Calculated properties

1. stishovite (SiO2) (P42/mnm): DFT-PBEsol lowest optical phonon frequency at Γ (imaginary shown as negative) 216.9 cm-1, direction-averaged optical dielectric constant 3.466, direction-averaged n(0) 1.862, linear birefringence (e-ray index minus o-ray index) 0.048 [experimental value: refractive index = 1.806 (stishovite, at 589 nm, mean index), size of the birefringence = 0.027 (stishovite, at 589 nm, uniaxial positive); SiO2 (amorphous): electronic permittivity = 2.098 (extrapolated from visible refractive index, refractive index dispersion)]
2. CsCl-type PtAl, -0.75% biaxial strain in the (001) plane: DFT-PBE lowest optical phonon frequency at Γ (imaginary shown as negative) 209.3 cm-1
3. InLiO (P4/mmm), +0.5% biaxial strain in the (001) plane: DFT-PBEsol lowest optical phonon frequency at Γ (imaginary shown as negative) 79.85 cm-1
4. RbAgCl2 (No. 164): SevenNet-l3i5 (machine-learned potential) lowest optical phonon frequency at Γ (imaginary shown as negative) 36.89 cm-1
5. MnFeNi2 (P4/mmm): DFT-PBEsol (remark: not the ground state) lowest optical phonon frequency at Γ (imaginary shown as negative) 209.8 cm-1
6. zinc-blende SiGe, +1.5% biaxial strain in the (001) plane: DFT-PBEsol lowest optical phonon frequency at Γ (imaginary shown as negative) 397.3 cm-1
7. CoCu3 (No. 65): PET-OMat-S (machine-learned potential) lowest optical phonon frequency at Γ (imaginary shown as negative) -63.03 cm-1
8. L12 Pt3Ag (Pm-3m), +1.5% biaxial strain in the (110) plane: PET-OMat-S (machine-learned potential) lowest optical phonon frequency at Γ (imaginary shown as negative) 103.3 cm-1
9. AuAg7 (No. 25): EAM (force field) lowest optical phonon frequency at Γ (imaginary shown as negative) 46.58 cm-1
10. PbCd2SSe2 (No. 44): PET-OMat-S (machine-learned potential) lowest optical phonon frequency at Γ (imaginary shown as negative) 25.81 cm-1
11. wurtzite GaN: PBE+D3 lowest optical phonon frequency at Γ (imaginary shown as negative) 132.7 cm-1
12. PtS2, sheet, on the lattice of PtSe2: DFT-PBE lowest optical phonon frequency at Γ (imaginary shown as negative) 262.9 cm-1
13. β-TaNO: DFT-r2SCAN lowest optical phonon frequency at Γ (imaginary shown as negative) 129.7 cm-1
14. Ca4BiAs (I4mm), at 1.5 GPa: DFT-PBE lowest optical phonon frequency at Γ (imaginary shown as negative) 69.80 cm-1
15. ZrSiS (P4/nmm): PET-MAD-S 1.6 (machine-learned potential) lowest optical phonon frequency at Γ (imaginary shown as negative) 133.3 cm-1
16. Zn4SeTe3 (No. 6): DFT-r2SCAN lowest optical phonon frequency at Γ (imaginary shown as negative) 43.88 cm-1, direction-averaged optical dielectric constant 7.394, direction-averaged n(0) 2.719
17. RhAl3 (No. 221), -1% uniaxial strain along [111]: PET-OMat-S (machine-learned potential) lowest optical phonon frequency at Γ (imaginary shown as negative) 120.8 cm-1
18. TaSbO5 (No. 6): MACE-MPA-0 (machine-learned potential) (remark: doubtful) lowest optical phonon frequency at Γ (imaginary shown as negative) 26.72 cm-1
19. C15 ScAl2 (No. 227), +4.5% biaxial strain in the (001) plane: WC lowest optical phonon frequency at Γ (imaginary shown as negative) 129.8 cm-1
20. Al4AsSb3 (No. 160), +1% biaxial strain in the (0001) plane: PET-OMat-S+D3(BJ) (machine-learned potential) lowest optical phonon frequency at Γ (imaginary shown as negative) 39.39 cm-1
21. TiSiO4 (No. 65), +1.5% biaxial strain in the (001) plane: DFT-PBEsol (remark: doubtful) lowest optical phonon frequency at Γ (imaginary shown as negative) -34.48 cm-1, direction-averaged optical dielectric constant 5.801
22. NiO (P42/mmc): DFT-PBE lowest optical phonon frequency at Γ (imaginary shown as negative) 209.0 cm-1
23. rutile SnO2 (P42/mnm), -1% biaxial strain in the (110) plane: SevenNet-0 (machine-learned potential) lowest optical phonon frequency at Γ (imaginary shown as negative) 98.80 cm-1
24. AuCu3-type LaPd3: DFT-PBE lowest optical phonon frequency at Γ (imaginary shown as negative) 93.02 cm-1
25. W6PtAg (Pm-3): PET-OMat-S (machine-learned potential) lowest optical phonon frequency at Γ (imaginary shown as negative) 62.19 cm-1
26. NiBi2HfO6 (R3): MACE-MPA-0 (machine-learned potential) lowest optical phonon frequency at Γ (imaginary shown as negative) 75.82 cm-1
27. In5P2As3 (No. 44): PET-MAD-S 1.6 (machine-learned potential) lowest optical phonon frequency at Γ (imaginary shown as negative) 45.27 cm-1
28. PbTiO3 (No. 160): DFT-PBEsol lowest optical phonon frequency at Γ (imaginary shown as negative) 54.37 cm-1, direction-averaged optical dielectric constant 7.624, direction-averaged n(0) 2.761, linear birefringence (e-ray index minus o-ray index) -0.155 [experimental value: PbTiO3 (P4mm): electronic permittivity = 7 (300 K), refractive index = 2.6977 (at 589 nm)]
29. hexagonal-diamond Ge (P63/mmc), -2.4% biaxial strain in the (10-10) plane: MACE-MPA-0+D3(BJ) (machine-learned potential) lowest optical phonon frequency at Γ (imaginary shown as negative) 70.79 cm-1
30. KLiTe (No. 129), -2% biaxial strain in the (001) plane: DFT-PBE lowest optical phonon frequency at Γ (imaginary shown as negative) 66.76 cm-1
31. Si3CO8 (No. 5): DFT-PBEsol lowest optical phonon frequency at Γ (imaginary shown as negative) 75.99 cm-1
32. AgTaS3 (No. 161): MACE-MPA-0 (machine-learned potential) lowest optical phonon frequency at Γ (imaginary shown as negative) 30.85 cm-1